Within GW (G0W0 from PBE), cubic hafnium dioxide in #225 is found to have a computed band-gap energy of 5.20 eV. As measured, HfO2 (phase not stated) has a band gap of 5.68 eV.
wurtzite aluminium phosphide was studied in GW (G0W0 from PBE), where its computed band-gap energy equals 2.79 eV. Experimentally, AlP (zinc blende, F-43m) has a band gap of 2.43 eV (298 K).
Within GW (G0W0 from LDA), HfSSe in #156 (+3% biaxial (0001) strain at constant perpendicular cell length) is found to have a computed band-gap energy of 1.53 eV.
Within PBE, GeBiSb<sub>3</sub>Te<sub>7</sub> in #156 is found to have a computed band-gap energy of 0.19 eV.
WSnTe4 in P3m1 (at 3 GPa) was studied in rev-vdW-DF2, where its computed band-gap energy equals 0.00 eV.
Within AM05, ordered Zr<sub>0.25</sub>Ti<sub>0.75</sub>Si in #9 ((001)-plane biaxial strain: +0.75%) is found to have a computed band-gap energy of 0.00 eV.
Within HSE06, PbZrSr<sub>2</sub>O<sub>6</sub> in #123 (in the Sr<sub>2</sub>TiPbO<sub>6</sub> lattice) is found to have a computed band-gap energy of 2.27 eV.
thortveitite-type magnesium diarsenate was studied in GW (G0W0 from PBE), where its computed band-gap energy equals 5.62 eV.
Al<sub>2</sub>InN<sub>3</sub> in #186 (applied [1-100]–[0001] shear of +2.25%) was studied in HSE06@PBE, where its computed band-gap energy equals 2.44 eV.
Ga<sub>2</sub>InB<sub>2</sub>As<sub>5</sub> in #119 (in the InGa<sub>2</sub>B<sub>2</sub>P<sub>5</sub> lattice) was studied in PBE0, where its computed band-gap energy equals 1.49 eV.
Within PBEsol, Co3PdB2 in Fmm2 (spins alternating (100) planes) is found to have a computed band-gap energy of 0.00 eV.
AuCu5Sn6 in C2/m (+1.5% biaxial strain in the (010) plane) was studied in PBE, where its computed band-gap energy equals 0.00 eV.